First-principles data

* Cs2TeS2 [No. 36]: DFT (r2SCAN) optical dielectric constant 4.72
* Zr3RhN [Cmcm]: DFT (r2SCAN) line resistivity at 8 nm linewidth and 300 K (square cross-section, r2SCAN with any spin-orbit coupling correction) 43.3 μΩ·cm, Drude relaxation time at room temperature 11.07 fs, phonon contribution to the resistivity at 77 K from Ziman's formula with the r2SCAN functional and any spin-orbit coupling (SOC) correction 6.59 μΩ·cm, plasma energy ħω_p (r2SCAN) 3.16 eV, temperature coefficient of the phonon-limited resistivity at room temperature (r2SCAN, with any spin-orbit correction) 0.374 % per K, maximum-to-minimum directional resistivity ratio from r2SCAN with any spin-orbit coupling correction 1.91
* Sr3In2P4 [No. 15], temperature: 300, mass of: In, mass: 69.7: Boltzmann equation in r²SCAN, with In's mass set to 69.7 r2SCAN Boltzmann-transport lattice thermal conductivity κ_lat at room temperature, averaged over x, y and z, with the mass of one element artificially changed 1.21 W/mK, lattice thermal conductivity along the most conductive direction at room temperature (BTE, r2SCAN, atomic mass of one element changed) 1.37 W/mK, minimum over directions of the lattice thermal conductivity κl at room temperature from r2SCAN Boltzmann transport with mass substitution on one element 1.07 W/mK, ratio of maximum to minimum directional lattice thermal conductivity at room temperature from the Boltzmann transport equation with r2SCAN and an altered atomic mass for one element 1.29, orientationally averaged lattice thermal conductivity κl at room temperature with monoisotopic elements and mass substitution on one species (Peierls–Boltzmann equation, r2SCAN) 1.21 W/mK, mean phonon Γ/ω at room temperature (r2SCAN BTE, atomic mass of one species altered) 3.28 %
* UAlGe2 [No. 123]: revTPSS enthalpy of formation -0.39 eV/atom